A neutral As vacancy (V_As) in ordered GaP0.5As0.5 (space group P3m1, no. 156) (36 atoms/cell) was studied in GGA-PBE (remark: doubtful), where its net spin moment of the cell equals 0.215 μB and its largest spin moment on one atom equals 0.030 μB.
Within GGA-PBE, the (100) surface of Ni2GeNb (space group Pmmn) (4.0 Å film) is found to have a surface energy of 1.76 J/m².
Within GGA-PBEsol, Al4P3Sb (space group R3m) is found to have a density of states within about 0.4 eV of the Fermi level of 0.059 states/eV per atom.
Within PBEsol+D3, ordered BeTe0.5Se0.5 (space group P-4m2, no. 115) (remark: doubtful: it includes the strain energy of another functional's geometry) is found to have an energy of mixing from BeTe and BeSe in the F-43m structure of 32.15 meV/atom.
Within GGA-PBE, a neutral Ir vacancy (V_Ir) in rutile iridium dioxide (+0.75% biaxial (001) strain, 24-atom supercell, O-rich conditions) (remark: doubtful: it includes the strain energy of another functional's geometry) is found to have a formation energy of 0.03 eV.
The (11-20) surface of h-MgO (space group P63/mmc) (7.0 Å film) was studied in HSE06@PBE, where its electron affinity equals 2.02 eV. As measured, MgO (Fm-3m) has an electron affinity of 1 eV.
ordered Al0.25In0.75N (space group P-43m, no. 215) was studied in MACE-MPA-0 (machine-learned potential), where its transverse speed of sound in a polycrystal equals 3.088 km/s and its elastic Debye temperature equals 421.6 K.
Within GGA-PBE, Ga2AlInO6 (space group R3, no. 146) is found to have a calculated band gap of 2.68 eV.
Within rVV10, a neutral H interstitial (H_i) in ordered Zr0.5Ti0.5S2 (space group P-3m1, no. 164) (pure-element reservoirs, 24-atom supercell) (remark: doubtful: it includes the strain energy of another functional's geometry) is found to have a formation energy of 0.28 eV.
Within GGA-PBEsol, In at the Ge position (In_Ge) in a sheet of GeSc2Te4 (1 out of 4) (remark: doubtful: the moment doesn't fit the electron count, so bands are partly filled on this k-mesh) is found to have a net spin moment of the cell of 0.525 μB and a largest spin moment on one atom of 0.085 μB.
Within PET-OMAD-S (machine-learned potential), neutral antisite Sn on the Ge sublattice (Sn_Ge) (next to 2 Ge, 1 Si and 1 Sn) in ordered Sn0.3Ge0.4Si0.3 (space group P1, no. 1) (pure-element reservoirs, 30-atom supercell) is found to have a formation energy of 0.12 eV.
A neutral Ga vacancy (V_Ga) (site 1 of 2) in ordered Ga0.4Al0.6P (space group Cm, no. 8) (30 atoms/cell) was studied in r²SCAN, where its mean outward shift of the defect site's first shell of neighbours equals -0.004 Å and its largest shift of a host atom equals 0.038 Å.
MgCd3SSeTe2 (space group Pmm2, no. 25) was studied in PET-MAD-S 1.6+D3(BJ) (machine-learned potential), where its shear modulus (Hill average) equals 14.92 GPa, its Young's modulus (Hill average) equals 40.37 GPa, its highest zone-centre vibration of the computed cell equals 317.1 cm⁻¹ and its energy of mixing from Cd4SSeTe2 and Mg4SSeTe2 in the Pmm2 structure equals -8.639 meV/atom.
Rb2N2O3Se2S (space group Pm) was studied in DFT-LDA (remark: doubtful: it includes the strain energy of another functional's geometry), where its energy of mixing from Rb2N2O3S3 and Rb2N2O3Se3 in the Pm structure equals 26.85 meV/atom.
Mn substituting for V in VTiSi2 (space group Cmmm) (1 in 8) was studied in r²SCAN, where its lattice constant a equals 3.489 Å, its lattice constant b equals 4.197 Å, its lattice constant c equals 7.412 Å, its mean distance from the doped site to its 12 nearest neighbours equals 2.652 Å and its change in volume per atom equals -0.223 %.
Within DFT-LDA, ScZr2C3 (space group I4/mmm, no. 139) is found to have a lattice constant a of 3.264 Å, a lattice constant c of 13.84 Å, a density of 5.935 g/cm³, a mean distance to the nearest neighbour of 2.299 Å and a shortest distance between two atoms of 2.290 Å.